Calculations on Bi6MgO4(PO4)4 in No. 2 with DFT (r2SCAN) yield a cell volume per atom of 13.2 Å3/atom.